Simulation summary

Calculations on a surface Cu atom (bonded to H and 9 Cu, and to Si of the adsorbate; 0.1 Å above the adsorbate-free surface's top heavy atom; one of 2 alike) beside intact adsorbed SiH4 on bare Cu(111) (coverage 1.14 per nm²) with r2SCAN ΔSCF on r2SCAN+rVV10 geometries (remark: its lab check passed, but had no case like this) yield a Cu 2p3/2 BE (vs. EF, one-point calibration to experiment) of 933.34 eV, a ΔEB(Cu 2p3/2) relative to the substrate line of 0.53 eV, a Cu 2p3/2 initial-state shift vs. the substrate line of 0.76 eV and a final-state (screening) contribution to the Cu 2p3/2 binding energy shift from the substrate line of -0.23 eV.
With r2SCAN ΔSCF on r2SCAN+rVV10 geometries, we obtain for a surface Cu atom (bonded to O; 1.2 Å below the surface's top heavy atom; one of 4 alike) of bare Cu2O(111) (remark: its lab check passed, but had no case like this; another termination may be more stable; the surface is metastable, as it has a lower form; its calibration, in a metal, may not carry over; less sure for a transition metal in a compound) a Cu 2p3/2 core ionization energy (vacuum-level reference, calibrated using one measured peak) of 937.54 eV.